Within SOGGA, the (1 0 0) surface of AlNiW (space group Cmmm, No. 65) (8.1 Å film) (remark: doubtful: it includes the strain energy of another functional's geometry) is found to have a surface energy γ of 2.67 J m-2.